{"formula": "transition state of the gas-phase reaction Hf(N(CH3)2)3Cp + cyclo[CH2SiH2CH2SiH2] → Hf(CH2SiH2CH2SiH2(cyclo[CHCHCHCHCH]))(N(CH3)2)3", "case": "singlet path; second reactant: a molecular model of a carbosilane ring of two Si; surface modeled: a low-k organosilicate", "xc": "ωB97X-D3(BJ)", "remark": "another of the model's groups binds in the highest saddle, which may lie too low", "Hf-C distance (breaking bond) [angstrom]": 2.56, "order of the breaking hafnium-carbon bond from Mayer analysis": 0.70, "Si-C distance (breaking bond) [angstrom]": 2.00, "order of the breaking silicon-carbon bond from Mayer analysis": 0.80, "bond-forming Hf···C distance [angstrom]": 2.63, "Mayer bond order (MBO) of the Hf–C bond being formed": 0.30}
{"formula": "transition state of the gas-phase reaction Hf(MeCp)2(CH3)2 + cyclo[OSiH2OSiH2OSiH2] → Hf(OSiH2OSiH2OSiH2(cyclo[C(CH3)CHCHCHCH]))(MeCp)(CH3)2", "case": "singlet path; second reactant: a molecular model of a siloxane ring of three Si; surface modeled: silica", "xc": "ωB97X-D3(BJ)", "remark": "another of the model's groups binds in the highest saddle, which may lie too low", "Hf-C distance (breaking bond) [angstrom]": 2.73, "order of the breaking hafnium-carbon bond from Mayer analysis": 0.44, "Si-O distance (breaking bond) [angstrom]": 1.83, "order of the breaking silicon-oxygen bond from Mayer analysis": 0.64, "bond-forming Hf···O distance [angstrom]": 2.25, "Mayer bond order (MBO) of the Hf–O bond being formed": 0.34}
{"formula": "the gas-phase reaction HfCp2Cl2 + cyclo[CH2SiH2CH2SiH2] → Hf(CH2SiH2CH2SiH2(cyclo[CHCHCHCHCH]))CpCl2", "case": "second reactant: a molecular model of a carbosilane ring of two Si; surface modeled: a low-k organosilicate", "xc": "ωB97X-D3(BJ)", "length of the reacting Hf–C bond in the first reactant [angstrom]": 2.48, "Hf–C Mayer bond order in the first reactant (reacting bond)": 1.80, "q(Hf) (Hirshfeld, reactant 1) [e]": 0.51, "r(Si-C) for the reacting bond of reactant 2 [angstrom]": 1.89, "BO_Mayer(Si–C) of the reacting bond in reactant 2": 1.03, "Hirshfeld charge of the reacting Si atom in the second reactant [e]": 0.34}